Simulation summary

With GGA-PBEsol, we obtain for Sc3InN4 (P4/mmm) (-2% uniaxial strain along [100]) a c-axis length of 9.140 Å, a calculated density of 5.550 g/cm³, an avg. NN distance rNN of 2.225 Å, a d_min(N–first shell) of 2.203 Å, a longest N bond length in the first coordination shell of 2.367 Å and a ⟨ε⊥⟩ of 0.433 %. Calculations on SnZnSeTe (P4/mmm) with PET-MAD-S 1.6 (machine-learned potential) (remark: without LO-TO splitting) yield a maximum zone-center phonon frequency (no LO-TO splitting) of 113 cm^-1. Calculations on silicon(IV) oxide (P6322) (under an applied pressure of 8 GPa) with GGA-PBE yield a unit-cell edge length a of 4.737 Å, a c-axis length of 8.546 Å, a calculated density of 2.403 g/cm³, an avg. NN distance rNN of 1.605 Å, a d_min(Si–first shell) of 1.593 Å and a longest Si bond length in the first coordination shell of 1.616 Å. Experimentally, SiO2 (α tridymite, C2/c) at ambient pressure has a density of 2270 kg/m³, or 2.27 g/cm³. Experimentally, SiO2 (β-tridymite (intermediate), P6322) at ambient pressure has a = 5.01 Å. With GGA-PBEsol, we obtain for SiSn (F-43m) an average electron effective mass of 0.13 m₀. With PBE+U, we obtain for Sr3FeNiO6 (strontium iron nickel oxide) (R-3c) a magnetic moment per atom of 0.36 μB/atom. With BLYP, we obtain for RuNbN2 (ruthenium niobium nitride) (P3m1) (under an applied pressure of 3 GPa) a density of states N(E) averaged over approximately EF ± 0.2 eV of 0.401 states/eV per atom and an average band velocity magnitude at EF of 5.229 10⁵ m/s. With GFN1-xTB (tight binding), we obtain for PbSi7 (lead silicide) (Cm) a computed band gap of 0.00 eV. Calculations on an isolated sheet of BiSbTe3 (uniaxially strained in-plane by -1.5%, normal to a shortest lattice vector) with HSE06@PBE yield a computed band gap of 1.20 eV. With SCAN, we obtain for hcp Al (P63/mmc) (-2.4% biaxial strain in the (0001) plane) a lowest zone-centre optic mode frequency (negative when imaginary) of 135.6 cm^-1. Calculations on iridium monosilicide (F-43m) with PET-OMAD-S (machine-learned potential) yield a ΔE relative to Pnma of 661.9 meV per atom. Calculations on ordered Cd1.5Zn1.5CS (Cmm2) with PET-MAD-S 1.6 (machine-learned potential) yield a lowest zone-centre optic mode frequency (negative when imaginary) of 21.44 cm^-1. Calculations on ordered Sn0.5Ge0.5Se (Cm) with PET-OMat-S (machine-learned potential) yield a volume of 26.1 A^3/atom.